Calculations on the band of the symmetric Ru-C stretch of CH bonded to two C and Ru (one mode per cell) at the reacting site before the step O-Ru(C5H5)* + HCOOH → O-Ru(O2CH)* + CpH (earlier: RuCp2 binds at O-H and loses Cp as CpH) on hydroxylated (101) face of α-cristobalite SiO2 with 4.9 OH nm⁻² present as single silanols (computational cell 1.6 nm² in area) with r²SCAN+rVV10 (remark: not checked against measurements; less sure, as it couples to atoms that were held) yield an infrared intensity (per cell, field normal to the surface) of 8.3 km/mol.